With DFT (PBE), we obtain for Ge2NiPd [Pmn2_1, orthorhombic] (under uniaxial strain of +1.2% in the [010] direction) a density of states within about 0.2 eV of the Fermi level of 0.310 states/eV per atom.
Calculations on CrRb4S4 [P-43m, cubic] with DFT (PBEsol) (remark: doubtful) yield an electron effective mass of 1.55 m_e.
Calculations on Cd2Se4TeZn3 [Imm2, orthorhombic] ((001) plane strained biaxially by -1.5%) with DFT (PBE) (remark: doubtful) yield a hole mass (harmonic mean over directions) of 0.571 m_e.
Calculations on Be2HgS6Zn3 [P3m1, trigonal] with HSE06@PBE yield a calculated smallest direct gap of 1.925 eV.